DFT results

With PBEsol ΔSCF on r2SCAN+rVV10 geometries, we obtain for a surface Ni atom (bonded to 5 Si, and to I of the adsorbate; 0.1 Å above the adsorbate-free surface's top heavy atom) beside reacted TiI4 (split into I2Ti (on Ni and Si), I (on Si) and I (on Ni)) on clean (010)-oriented NiSi surface (Pnma convention, b shorter than a and c) (at a coverage of 0.89/nm²) (remark: its lab check passed, but had no case like this; the thin slab distorts; the surface is metastable, as it has a lower form; its calibration, in a metal, may not carry over; other products may be lower) a Ni 2p3/2 core-level binding energy relative to EF (calibrated against one experimental peak) of 852.82 eV.